{"compound": "orthorhombic (oIII, Pca2_1) Hf0.5Zr0.5O2 with 3.12% of its oxygen sites left vacant without charge compensation", "system": "zero stress, single Hf16Zr16O62 SQS, single domain, axis 1 ∥ long axis, axis 3 ∥ P (fluorite reference)", "method": "r2SCAN+rVV10", "remark": "not checked against measurements", "piezoelectric constant e33 [C m⁻²]": -1.84, "piezoelectric constant e31 [C m⁻²]": -1.41, "piezoelectric constant e32 [C m⁻²]": -1.60, "piezoelectric constant e15 [C m⁻²]": -0.21, "piezoelectric constant e24 [C m⁻²]": 0.67}
{"compound": "diamond cubic Si", "space_group": "Fd-3m", "system": "B on Si's site, charge -1, atom: Si with 1 B at 2.08 Å and 3 Si at 2.39 Å, 2.1 Å from the defect", "method": "PBEsol ΔSCF on r2SCAN geometries", "remark": "such values missed their lab check; one k-point can split like atoms by about 0.3 eV; the frozen core may make Si's shifts 10 to 20% too large", "Si 2p core-level shift (CLS) referenced to the ideal bulk crystal [eV]": -0.29}
{"compound": "a-InGaZnO (In:Ga:Zn = 1:4:1)", "system": "O atom (neighbours Ga at 1.91 Å (which has 4 O), Zn at 1.99 Å (5 O), Ga at 2.02 Å (5 O), Zn at 2.14 Å (4 O); 2.33 Å from the defect) at an O vacancy holding two H (charge +1; as two H on metals; the missing O was bonded to 3 Ga and 1 Zn; nearest metals Ga at 1.8 Å, Ga at 2.0 Å, Ga at 2.4 Å, Zn at 2.5 Å and Ga at 3.5 Å)", "method": "LAK on r2SCAN geometries", "remark": "a learned potential made the glass; the structure isn't a minimum in HSE06; this form is never the stable one in HSE06", "site-projected s spin magnetisation (PAW sphere) [electrons]": 0.006, "spin-up minus spin-down p occupancy of the atom's PAW sphere [electrons]": 0.107}
{"compound": "the reaction CH3C(CH2)CH2* + O* → CH3C(CH)CH2* + OH* on W(110)", "method": "harmonic transition-state theory on RPBE//rev-vdW-DF2", "lg(k_f/s⁻¹) at 200 °C, site-normalised, unit coverages": -1.1, "lg(k_f/s⁻¹) at 300 °C, site-normalised, unit coverages": 1.4, "lg(k_f/s⁻¹) at 400 °C, site-normalised, unit coverages": 3.1, "log10 of the reverse rate constant in s⁻¹ at 300 °C, per site at unit coverages": 8.3}
{"compound": "gas-phase reaction AlBr3(C2H4) → AlBr3 + C2H4", "method": "ωB97M(2)//PBE0-D3(BJ)", "remark": "this method missed its lab check", "BDE_298 [kJ mol⁻¹]": 48.6}
{"compound": "transition state of the gas-phase reaction Ru(dmpd)2 + Si(OH)4 → Ru(OSi(OH)3)(dmpd) + Hdmpd", "system": "singlet path; second reactant: a molecular model of a silanol, in a model with no Si-H; surface modeled: silica; Hdmpd: 2,4-dimethyl-1,3-pentadiene, dmpd: 2,4-dimethylpentadienyl", "method": "ωB97X-D3(BJ)", "r(Ru–C) for the bond being broken [angstrom]": 2.13, "Mayer bond index of the breaking Ru···C bond": 1.87, "r(H–O) for the bond being broken [angstrom]": 1.22, "Mayer bond index of the breaking H···O bond": 0.39, "interatomic distance R(Ru-O) of the incipient bond [angstrom]": 2.10, "Mayer bond order between the bond-forming Ru and O atoms": 0.35}
{"compound": "Ni", "space_group": "Fm-3m", "system": "interstitial O, ferromagnetic, under 1 bar of O2, if no compound forms", "method": "RPBE", "remark": "this method missed its lab check on heats of solution", "base-10 logarithm of the solid solubility of oxygen at 100 °C in atoms per matrix atom": -16.5, "base-10 logarithm of the solid solubility of oxygen at 400 °C in atoms per matrix atom": -11.2, "base-10 logarithm of the solid solubility of oxygen at 800 °C in atoms per matrix atom": -8.7}
{"compound": "clean tantalum (110) surface", "system": "ordered monolayer of the phosphonic acid C12H27O3P (R-PO(OH)2 → RPO3H* + ½ H2, R = dodecyl), 3.72 × 10¹⁴ molecules/cm², 2 per cell", "method": "optB88-vdW on rev-vdW-DF2 geometries", "remark": "not checked against measurements; noisy by about 0.05 eV", "bare-surface work function Φ_0 [eV]": 4.98}